Calculated properties

With GLLB-SC, we obtain for TiSnS4 [P3m1] (at 1 GPa) an electron band mass of 0.71 m₀.
Calculations on ZrBr4 [P2/c] (on the lattice of ZrCl4) with rev-vdW-DF2 yield an electron band mass of 1.44 m₀.
With PBEsol+D3, we obtain for Ga2AlN3 [Imm2, #44] an electron band mass of 0.21 m₀.
With mBJ, we obtain for InAsO4 [Cmmm, #65] an electron band mass of 0.29 m₀.
With DFT (r2SCAN), we obtain for ScCu3Se3 [R-3] (at 10 GPa) an electron band mass of 0.84 m₀.
With DFT (PBEsol), we obtain for cubic double perovskite Ba2BiTaO6 (+2% uniaxial strain parallel to [111]) an electron band mass of 0.64 m₀.
With DFT (PBEsol), we obtain for YScGa2O6 [R3] an electron band mass of 0.38 m₀.
Calculations on SrPbHf2O6 [I-42m, #121] with DFT (PBEsol) (remark: doubtful) yield an electron band mass of 0.45 m₀.